{"compound": "CaPt₂Ga₂", "system": "slab model of the (100) surface, around 8 Å in thickness, indices relative to the ordered structure's axes, outermost Ca exchanged for Eu", "method": "DFT-HSE06", "net spin moment [Bohr magnetons per atom]": 0.73}
{"compound": "Ru4Rh5", "space_group": "I4/mmm", "method": "r²SCAN+rVV10", "remark": "doubtful: it includes the strain energy of another functional's geometry", "formation energy [eV/atom]": 0.01}